Calculations on the band of the antisymmetric C-H stretch of CH3 bonded to C (6 modes per cell) at the reacting site after the step O-H* + Hf(OEt)4 → O-Hf(OEt)3* + EtOH on Q³ α-cristobalite SiO2(101) surface (4.9 SiOH nm⁻²) (1.6 nm² cell) with rev-vdW-DF2 (remark: such values missed their lab check in r2SCAN+rVV10; the product may have lower forms) yield an intensity-weighted mean harmonic frequency of 3012 cm^-1.